DFT results

With MACE-MPA-0 (machine-learned potential), we obtain for Zr3PtCu2Al3 [P-62m] a volume of 17.3 Å³ per atom.

Calculations on Ca2CrSbO6 [C2/m] with PBEsol yield a mean distance from the Ca site to its 12 nearest neighbours of 2.745 Å.

With PET-OMat-S (machine-learned potential), we obtain for V2PdN [R-3m] a bulk modulus of 195 GPa.

With HSE06, we obtain for Al2Se2Te [I41md] an energy of formation of -0.88 eV per atom.

With PET-OMat-S (machine-learned potential), we obtain for RuRh2Al3 [P4/mmm] a shear modulus (Hill average) of 110.6 GPa, a Young's modulus (Hill average) of 278.1 GPa, an elastic constant C11 of 340.7 GPa, an elastic constant C12 of 113.1 GPa, an elastic constant C13 of 117.9 GPa and an elastic constant C33 of 343.9 GPa.

Calculations on HfTa2CN2 [I4mm] with optB88-vdW yield a volume of 11.3 Å³ per atom.

With r2SCAN, we obtain for alpha-GeTe [R3m] (+1% uniaxial strain along [11-20]) a mean transverse strain of -0.318 %.

With PET-OMat-S (machine-learned potential), we obtain for Sc3IrGa5 [P-62m] an energy of formation of -0.72 eV per atom.